First-principles data

| compound | symmetry | system | theory | remark | isotropic ¹⁸¹Ta hyperfine coupling a [MHz] |
|---|---|---|---|---|---|
| HfO$_2$ | No. 29 | nitrogen dopant on an oxygen site neighboring a tantalum dopant on a hafnium site (N$_\text{O}$–Ta$_\text{Hf}$), charge +1, spin 1/2, on the O site with 3 Hf at a mean 2.10 Å, about C1 symmetry, nucleus: Ta with 1 N at 2.00 Å and 6 O at 2.02 to 2.15 Å, part of the defect, 2.0 Å from the atom with the most spin | PBEsol on HSE06 geometries | transition-metal guests' couplings missed their lab check; the PAW potential made test molecules' isotropic parts too large; the electron may be partly the host's own; the isotropic part lacks core polarization | -69.5 |
| monoclinic ZrO$_2$ | - | germanium dopant on a zirconium site neighboring a tantalum dopant on a zirconium site (Ge$_\text{Zr}$–Ta$_\text{Zr}$), charge 0, spin 1/2, about C1 symmetry, nucleus: Ta with 7 O at 1.96 to 2.25 Å, part of the defect, 3.89 Å from the atom with the most spin | hybrid DFT (HSE06) | transition-metal guests' couplings missed their lab check; this charge is never the stable one; the PAW potential made test molecules' isotropic parts too large; the isotropic part lacks core polarization; in a test radical the isotropic part was over 25% off the all-electron value | -10.4 |
| HfZrO$_4$ | No. 7 | tantalum dopant on a hafnium site (Ta$_\text{Hf}$), polar orthorhombic phase, Hf and Zr in alternate (001) planes, charge 0, spin 1/2, about C1 symmetry, nucleus: Ta with 7 O at 2.03 to 2.27 Å, part of the defect and with the most spin | hybrid DFT (HSE06) | transition-metal guests' couplings missed their lab check; much of the isotropic part may be the PAW potential's error; the PAW potential made test molecules' isotropic parts too large; the orbital term is left out, and may be large; the isotropic part lacks core polarization; in a test radical the isotropic part was over 25% off the all-electron value | -467 |